DFT results

initial complex formed between RuCl2(CO)2 and CH3OH in the gas phase before the oxidative-addition step that yields RuH(CH3O)Cl2(CO)2, spin singlet; ωB97M-V//ωB97X-D3(BJ) (remark: not checked against measurements); enthalpy at 298 K relative to the separated reactants: -126.6 kJ/mol
2H-WSe2, chlorine substituting for selenium next to oxygen substituting for selenium, 2H phase, experimental lattice parameters, 0 charge state, Cs symmetry; r2SCAN; mean distance from O to 3 W neighbours (for the defect's O, 72-site cell, one k-point): 2.052 Å; mean distance from Cl to 2 W neighbours (for the defect's Cl, 72-site cell, one k-point): 2.503 Å; net spin moment: 1 μB
α-cristobalite SiO2(101) with 4.9 single silanols per nm², reaction O-Ge(OMe)3* + Se(SiMe3)2 → O-Ge(OMe)2(Se(SiMe3))* + SiMe3(OMe) (ligand swap with a co-reactant; following O-H* + Ge(OMe)4 → O-Ge(OMe)3* + MeOH; the grafted Ge is bonded to one O of the surface), 1.63 nm² cell; HSE06-D3(BJ)//r2SCAN+rVV10 with a ωB97M-V cluster correction (remark: not checked against measurements); adsorption energy before reaction (negative if bound): -0.74 eV; reaction energy (from the separated reactants to the separated products): -1.00 eV; reaction energy (from the separated reactants to the adsorbed products, before desorption): -1.52 eV; desorption energy of the gaseous product: 0.53 eV
amorphous In-Ga-Zn-O (In:Ga:Zn = 1:1:4), Ga atom (neighbours O at 1.79, 1.83, 1.84 and 1.94 Å; nearest metal In at 3.04 Å), defect-free, melt-quenched sample 6; HSE06 ΔSCF on r2SCAN geometries (remark: not checked against measurements; a learned potential made the glass); core-level Ga 2p binding-energy shift (relative to its element's mean in the defect-free film): 0.19 eV
reaction MoCp2Cl2* → Mo(cyclo[CCHCHCHCH])CpCl2* + H* on Mo(110) precovered with 1.7 (Cp) per nm², slab cell with a surface area of 1.75 nm²; harmonic transition-state theory on r2SCAN+rVV10//rev-vdW-DF2 (remark: the same calculation in rev-vdW-DF2 missed its lab check on clean surfaces' barriers; the barrier may be too low, as DFT didn't follow the whole path; any barrier to entering the layer is left out; may be too fast, as any rise to the separated fragments isn't counted); log10 of the reaction probability per collision from the gas (300 °C, if the layer doesn't block it): 0.0
amorphous In-Ga-Zn oxide (In:Ga:Zn = 2:3:1), O atom (neighbours Ga at 1.88 Å (which has 4 O), In at 2.13 Å (5 O), In at 2.17 Å (6 O); 2.78 Å from the defect) at an O vacancy (charge +2; the missing O was bonded to 2 In, 1 Ga and 1 Zn; nearest metals In at 2.0 Å, Zn at 2.0 Å, In at 2.4 Å, Ga at 2.6 Å and Ga at 3.6 Å), 1 eV broadening, energy scale calibrated to ZnO's measured peak; r2SCAN with a full core hole (remark: not checked against measurements; a learned potential made the glass); peak cross-section of the O K-edge absorption (1st of 4 peaks): 0.88 Mb; peak cross-section of the O K-edge absorption (2nd of 4 peaks): 0.80 Mb; peak cross-section of the O K-edge absorption (3rd of 4 peaks): 0.79 Mb; peak cross-section of the O K-edge absorption (4th of 4 peaks): 0.39 Mb
clean bixbyite Y2O3(111) surface, etch step CH2F2(g) → CH2F (on 1 O and 1 Y) + F (on 3 Y) (CH2F2 breaking its C-F bond), A_cell = 1.94 nm²; transition-state theory on HSE06-D3(BJ)//r2SCAN+rVV10 (remark: not checked against measurements); log10 of the rate of crossing the barrier in s⁻¹ (from the gas at 1 Torr, per free site, 250 °C): -7.8; log10 of the rate of crossing the barrier in s⁻¹ (from the gas at 1 Torr, per free site, 600 °C): -3.5; log10 of the rate constant of crossing the barrier in s⁻¹ (from the adsorbed state, 25 °C): -16.6; log10 of the rate constant of crossing the barrier in s⁻¹ (from the adsorbed state, 250 °C): -3.8; log10 of the rate constant of crossing the barrier in s⁻¹ (from the adsorbed state, 600 °C): 3.1
hydroxylated MgO(111) surface with 13.1 bridging OH groups per nm², Cl atom (in Cl3Ti; bonded to Ti; accepting an H bond from O; Cl-Ti 2.46 Å) of the adsorbed product of the step O-H* + TiCl4 → O-TiCl3* + HCl, θ = 1.09 nm⁻²; HSE06 ΔSCF on r2SCAN+rVV10 geometries (remark: its lab check passed, but had no case like this; the product may have lower forms); core-level Cl 2p3/2 binding energy (from the vacuum level of the adsorbate-free surface, calibrated to one measured line): 200.53 eV